{"formula": "Ba5In2As6", "sg": "Pbam, No. 55", "xc": "r2SCAN+rVV10", "occupied As 4s band centre relative to the VBM [eV]": -9.95, "As 4p PDOS per atom integrated over occupied states": 4.4, "occupied As 4p band centre relative to the VBM [eV]": -1.81}